Calculated properties

Si (elemental silicon), F interstitial complexed with a substitutional Zn impurity, charge +1, spin 1, about Cs symmetry, nucleus: Si with 4 Si at 2.34 to 2.36 Å, 5.76 Å from the atom with the most spin by HSE06 hybrid DFT (remark: the ground state is unsure; not fully relaxed; sensitive to the k-mesh; the isotropic part lacks core polarization) => isotropic ²⁹Si hyperfine coupling a -3.41 MHz, axial ²⁹Si hyperfine coupling b (A∥ = a + 2b) -0.98 MHz